First-principles data

Compound; Symmetry; Theory; Remark; ΔH_mix relative to ZnO₂ (Fm3̄m) and ZnSe₂ (Fm3̄m) [meV per atom]
O₃SeZn₂; No. 224; DFT-LDA; doubtful: the cell and its end members may not have kept one structure; 211.0
OSe₃Zn₂; No. 224; GGA-PBEsol; doubtful: the cell and its end members may not have kept one structure; 103.8